Computed values

With DFT (r2SCAN), we obtain for Ir3Ga4 in R-3m, #166 an average interband dielectric loss factor ε″ over the 800–2500 nm band of 28.
Calculations on olivine-type Mn2GeTe4 with r2SCAN+rVV10 yield a net magnetic moment μ of 0.00 μ_B/atom.
With DFT (r2SCAN), we obtain for RhRuO4 in Cmmm a real dielectric function ε1(633 nm) of 0.40 and an Im(ε) at 633 nm of 6.8.
With r2SCAN+rVV10, we obtain for C20H18Cl4N8Pd2 in P-1, #2 a H 1s PDOS per atom integrated over occupied states of 0.7, a H 1s-band center vs. VBM (occupied states) of -6.51 eV, a Cl 3p PDOS per atom integrated over occupied states of 5.5 and a Cl 3p-band center vs. VBM (occupied states) of -1.71 eV.
With DFT (r2SCAN), we obtain for NiPt2Sn4 in R-3m, #166 a shear modulus of 43.7 GPa, an E of 117 GPa, a negative ratio of transverse to axial strain of 0.34, a D_calc of 10.8 g/cm^3, a bulk modulus under hydrostatic loading of 119 GPa and a universal elastic anisotropy (AU) of 0.39.
With DFT (r2SCAN), we obtain for Y4MgAg3 in Pmmm, #47 a CIE L* of 74, a color coordinate a* of 1, a b* coordinate in CIELAB colour space of 7 and a CIE 1976 a,b chroma of 7.
With DFT (r2SCAN), we obtain for La3Rh9GeB2 in P-3m1, #164 a worst-axis ρ0λ of 21.6 ×10⁻¹⁶ Ω m².
Calculations on Mg2Rh3Sn in P-3m1, #164 with DFT (r2SCAN) yield an absorptive part of the interband relative permittivity at 0.5 eV of 51, an absorptive part of the interband relative permittivity at 0.75 eV of 25, an absorptive part of the interband relative permittivity at 1 eV of 25, an absorptive part of the interband relative permittivity at 1.25 eV of 26, an absorptive part of the interband relative permittivity at 1.5 eV of 24 and an absorptive part of the interband relative permittivity at 2 eV of 18.